Simulation summary

Compound & Symmetry & Case & Functional & Remark & (0/-) CTL above the VBM [eV] & (0/-) CTL below the CBM [eV] \\
\hline
ZnGaON & Pca2$_1$ & lithium-for-zinc substitution & DD-RSH-CAM & further charges may be stable & 1.50 & 1.93 \\